Calculations on an inhibitor layer of (tert-butyl)(dimethylamino)dimethylsilane (bound by SiMe2(tBu)(NMe2) → SiC8H20N* + ½ H2) on clean (0001) facet of Ru (1.57 nm² cell, 0.6 molecules per nm²) with r2SCAN+rVV10 yield a surface coverage θ from the molecules' van der Waals radii of 0.31, a diameter of the largest gap in the layer of 7.6 Å and a mean thickness of the molecular layer, from the surface to each molecule's top atom of 6.8 Å.